First-principles data

N12 run on monoclinic AlYO₃ in P2₁/m (remark: doubtful) finished: harmonic mean of the directional hole effective masses = 1.413 m0